Calculated properties

monoclinic ZrO2, interstitial carbon atom, net spin 0 μB at charge +4 and 1 μB at charge +3, in a metastable form at charge +3 by hybrid DFT (HSE06) (remark: one charge is never the lowest (negative U); the host also self-traps holes; such energies were too low in their lab check) -> vertical emission energy if radiative (hole capture at charge +3) 1.09 eV, vertical photoionization energy (hole release from charge +4) 4.66 eV